Calculated properties

Task: estimate the PBE result for NaAgLi2H8N4 (space group C2).
Answer: hole mass (harmonic mean over directions) 1.870 m_e

Q: What does optB88-vdW give for a (110)-oriented TiMoSi2 surface (space group P21/m) (9.2 Å film)?
A: The density of states within about 0.2 eV of the Fermi level is 0.619 states/eV per atom.

Task: estimate the r2SCAN result for the S_N defect (next to 2 Al and 4 Sc) in AlSc4N5 (space group I4/m) (1 in 15).
Answer: substitution energy 1.38 eV

Q: What does MACE-MPA-0 (machine-learned potential) give for a (11-20)-oriented Al2NP surface (space group R3m) (7.0 Å film)?
A: The surface energy is 0.64 J/m2.

Q: What does LDA give for a (010)-oriented SnGe2Se3 surface (space group Cm) (4.0 Å film)?
A: The electron affinity is 4.11 eV.

In the lab, InP (F-43m) shows a band gap of 1.35 eV (sphalerite, at Γ).
Q: What does HSE06 give for InP?
A: The theoretical band gap is 1.26 eV.

Q: What does PBEsol give for the neutral Te_i defect in Cd2SeTe (space group P-4m2) (32-atom cell)?
A: The largest shift of a host atom is 1.439 Å.

Q: What does PBE0@PBE give for a (010)-oriented Cd4S3Se surface (space group Cm) (8.5 Å film)?
A: The electron affinity is 3.76 eV.